First-principles data

[transition-state theory on r²SCAN+rVV10] a-SiO₂ slab with 4.1 surface OH per nm², reaction O-[C4H12NSi]* + Ru(dmpd)2 → O-Ru(dmpd)* + [C4H12NSi]dmpd (Ru(dmpd)2 = bis(2,4-dimethylpentadienyl)ruthenium) at a full inhibitor layer of bis(dimethylamino)dimethylsilane (bound by SiMe2(NMe2)2 + H* → SiC4H12N* + C2H7N; 2.1 per nm²), less one molecule per cell,, cell footprint 1.45 nm², gas pressure set to 10 Pa (remark: not checked against measurements; from a constrained structure, not a true saddle; one patch of a glass that a learned potential made; the reference layer relaxed to a lower form; the slab has a lower form; with estimated vibrations): log10(A / s⁻¹) for the reaction from the adsorbed state at 250 °C = 13.8, common logarithm of the forward reaction rate coefficient (per second, from the adsorbed state) at 250 °C = -30.9
[optB88-vdW//rev-vdW-DF2] reaction Co(Cp)* + H* → Co* + CpH* on Co(0001) (remark: this method puts whole depositions too far uphill): reaction energy at infinite separation of the adsorbed species = 0.79 eV